Simulation summary

With r2SCAN meta-GGA, we obtain for tetragonal Ni2SbSnTi2 [I-42d, tetragonal] (temp. 300 K) a median free path (heat carriers) of 66 nm, a median speed (heat carriers) of 2.9 km/s and a median lifetime (heat carriers) of 23 ps.